When Be on C's site in 3C-SiC in F-43m is calculated with DFT-r2SCAN (remark: this charge state isn't settled), the Bader charge of the Be atom (defect charge +2) is 1.56 e, the Bader charge of the Be atom (defect charge +1) is 1.34 e and the Bader charge of the Be atom (defect charge 0) is 1.34 e.
When Be on Zr's site in monoclinic ZrO2 in P21/c is calculated with DFT-r2SCAN (remark: this charge state isn't settled), the Bader charge of the Be atom (defect charge +2) is 1.77 e, the Bader charge of the Be atom (defect charge +1) is 1.76 e and the Bader charge of the Be atom (defect charge -2) is 1.76 e.
We ran r2SCAN+rVV10 on a neutral Be atom on Ga's site in clean GaN(000-1)-(2×2) with Ga adatoms (cell cross-section 1.05 nm² parallel to the surface) (remark: the polar slab has an unscreened field) and found that its Bader charge of the Be atom (in an adatom's place) is 1.72 e, its Bader charge of the Be atom (in the second atomic layer) is 1.73 e, its Bader charge of the Be atom (in the fourth atomic layer) is 1.73 e and its Bader charge of the Be atom (in the sixth atomic layer) is 1.73 e.